DFT results

Task: estimate the r2SCAN meta-GGA result for MgSnF$_{4}$ (C2/c).
Answer: calculated min. direct gap 3.79 eV and calculated band gap in the presence of spin-orbit coupling 3.73 eV

Q: What does HSE06 hybrid DFT give for ScUBr$_{6}$ (C2/m)?
A: The calculated min. direct gap is 1.94 eV.

Task: estimate the HSE06 hybrid DFT result for β-NiB$_{4}$O$_{7}$.
Answer: calculated min. direct gap 4.97 eV

Task: estimate the HSE06 hybrid DFT result for C$_{12}$H$_{13}$IN$_{2}$O$_{4}$ (P2$_{1}$).
Answer: calculated min. direct gap 3.92 eV, calculated band gap in the presence of spin-orbit coupling 3.52 eV and calculated minimum vertical band gap in the presence of SOC 3.90 eV

Task: estimate the HSE06 hybrid DFT result for LiAgF2 (C2/m).
Answer: calculated min. direct gap 5.05 eV and calculated band gap in the presence of spin-orbit coupling 3.34 eV

Task: estimate the r²SCAN+rVV10 result for CsKAu4P2 (I-4m2).
Answer: calculated min. direct gap 0.93 eV and calculated band gap in the presence of spin-orbit coupling 0.78 eV

Task: estimate the r²SCAN+rVV10 result for CsAgSrBr$_{4}$ (P2$_{1}$/m).
Answer: calculated min. direct gap 3.53 eV

Task: estimate the HSE06 hybrid DFT result for Ba₂ScPaO₆ (Fm3̄m, #225).
Answer: calculated min. direct gap 5.46 eV, calculated band gap in the presence of spin-orbit coupling 5.10 eV and calculated minimum vertical band gap in the presence of SOC 5.17 eV

Task: estimate the HSE06 hybrid DFT result for MgAm$_{2}$(BO$_{3}$)$_{2}$ (C2/m).
Answer: calculated min. direct gap 1.65 eV

Q: What does HSE06 hybrid DFT give for LiSr$_{2}$PaS$_{5}$ (Cmc2$_{1}$)?
A: The calculated min. direct gap is 2.41 eV, the calculated band gap in the presence of spin-orbit coupling is 2.29 eV and the calculated minimum vertical band gap in the presence of SOC is 2.38 eV.

Task: estimate the HSE06 hybrid DFT result for Ba$_{4}$Sb$_{2}$SiSe$_{11}$ (Cmc2$_{1}$).
Answer: calculated min. direct gap 1.78 eV and calculated band gap in the presence of spin-orbit coupling 1.72 eV
When it is measured, the band gap is 1.43 eV (orthorhombic).

Task: estimate the HSE06 hybrid DFT result for Cs$_{3}$PO$_{3}$S (P2$_{1}$/m).
Answer: calculated min. direct gap 5.03 eV and calculated band gap in the presence of spin-orbit coupling 5.03 eV